With HSE06+D3(BJ), we obtain for Hf2ZrSnS8 (space group P1) (P1 order) (remark: doubtful: it includes the strain energy of another functional's geometry) an energy relative to the C2/m order of 1.247 meV/atom.
With vdW-DF2, we obtain for WAlO4 (space group I4_1/a) (remark: doubtful: it includes the strain energy of another functional's geometry) an energy relative to the C2/m order of 114.2 meV/atom.